Simulation summary

We ran LDA on tetragonal Sc₃Zn₂Cd in P4/mmm (remark: doubtful: it includes the strain energy of another functional's geometry) and found that its E_form is -0.36 eV per atom.

We ran revTPSS on MgSc2C2 in P-3m1 (remark: doubtful: it includes the strain energy of another functional's geometry) and found that its E_form is -0.26 eV per atom.

We ran BLYP on tetragonal Li₂MgZnBi₂ in P4̄m2 and found that its E_form is -0.38 eV per atom.

We ran GGA-PBEsol on ZrGaGe2 in I4/mmm and found that its E_form is -0.38 eV per atom.

We ran MS-PBEl on tetragonal LaPtSb in I4₁md and found that its E_form is -1.23 eV per atom.

When rhombohedral Al₄P₂AsSb in R3m is calculated with PET-OMat-S (machine-learned potential), the E_form is -0.42 eV per atom.

We ran GGA-PBEsol on orthorhombic WMoRu₄Ag₂ in Amm2 and found that its E_form is 0.33 eV per atom.

When trigonal Al₈P₄As₃Sb in P3m1 is calculated with r2SCAN-L, the E_form is -0.59 eV per atom.

When cubic Ba₂LuPO₆ in Fm3̄m is calculated with SCAN (remark: doubtful: it includes the strain energy of another functional's geometry), the E_form is -3.10 eV per atom.

We ran r²SCAN on cubic ordered Mg₀.₅Cd₀.₅Cu in Fm3̄m and found that its E_form is -0.03 eV per atom.

When tetragonal Zr₂GaSb₃ in P4̄m2 is calculated with SevenNet-0 (machine-learned potential), the E_form is -0.57 eV per atom.

We ran WC on hexagonal Ti₆RhTe₂ in P6̄2m (remark: doubtful: it includes the strain energy of another functional's geometry) and found that its E_form is -0.53 eV per atom.

We ran GGA-PBEsol on triclinic In₂AlGaB₂P₆ in P1 and found that its E_form is -0.20 eV per atom.

When RbKBr2 in R-3m is calculated with r2SCAN+SOC, the E_form is -2.08 eV per atom.

We ran PBEsol+D3(BJ) on tetragonal MgCu₂SnSe₄ in I4̄ and found that its E_form is -0.43 eV per atom.

We ran GGA-PBEsol on tetragonal FeIn₃ in P4₂/mnm and found that its E_form is 0.02 eV per atom.